Calculated properties

formula	system	method	remark	result
a 2-atom Co cluster on bare AlN(10-10)	lowest form found, unreacted with the surface	r2SCAN+rVV10	this method missed its lab check; the reference is hcp Co, though this method puts fcc lower	per-atom energy with the bulk metal as zero 1.66 eV
Re_2 on OH-covered monoclinic HfO₂(1̄11) (terminal OH: 2.3 nm⁻², bridging OH: 2.3 nm⁻²)	most stable isomer identified, with any surface reaction	r2SCAN+rVV10	this method missed its lab check; it reacts with the surface, and a lower structure may well be missing	per-atom energy with the bulk metal as zero 4.18 eV; binding energy per atom relative to free atoms (positive = bound) 3.78 eV
Re_5 on single-layer MoS₂	lowest-energy isomer identified, without surface reaction	r2SCAN+rVV10	this method missed its lab check	per-atom energy with the bulk metal as zero 3.41 eV; binding energy per atom relative to free atoms (positive = bound) 4.55 eV
Ag_5/SiO₂(101) (α-cristobalite, 2.4 OSiMe3 nm⁻², 2.4 OH nm⁻²)	lowest-energy isomer identified, without surface reaction	rev-vdW-DF2	the same calculation in r2SCAN+rVV10 missed its lab check; may include a change of the surface itself; an atom lies within the surface; the program warned about an electronic state; a cluster changed between flat and heaped in this method; the flat form isn't level	per-atom energy with the bulk metal as zero 1.32 eV; binding energy per atom relative to free atoms (positive = bound) 1.44 eV; energy to split into supported clusters of 3 and 2 atoms 1.24 eV